Calculated properties

PBEsol run on Pb [Fm-3m], mu star: 0.09 finished: superconducting temperature by Allen and Dynes's formula with spin-orbit coupling = 8.0 K, logarithmically averaged phonon energy ħω_log including SOC = 4.8 meV